At the DD-PBE0 on HSE06 geometries level, Al on Ga's site next to F on N's site in wurtzite GaN in P63mc (charge +1, spin 1/2, about Cs symmetry, nucleus: Ga with 3 N at 1.94 Å, with the most spin) (remark: this charge is never the stable one) shows a ⁶⁹Ga quadrupole coupling constant of 37.4 MHz and an atomic spin population (Voronoi partitioning) of 0.323 electrons. At the r²SCAN on HSE06 geometries level, interstitial Li paired with a N-on-O substitution in beta-gallium sesquioxide in C2/m (charge +1, spin 1/2, on the O site with 3 Ga at a mean 1.87 Å, about C1 symmetry, nucleus: Ga with 5 O at 1.94 to 2.13 Å and 1 N at 1.95 Å, 1.95 Å from the atom with the most spin) shows a ⁶⁹Ga quadrupole coupling constant of -27.3 MHz and an atomic spin population (Voronoi partitioning) of -0.006 electrons.